DFT results

## W monomer on Al(111) with a quarter of the first-layer atoms replaced by Pb
r²SCAN+rVV10 results
remark: the added element's arrangement is assumed
distance to the nearest Al atom (at the easiest hop's saddle): 2.35 Å
height above the clean surface's outermost atom (at the easiest hop's saddle): 0.24 Å
magnitude of its Hirshfeld spin moment (at the easiest hop's saddle): 0.30 μB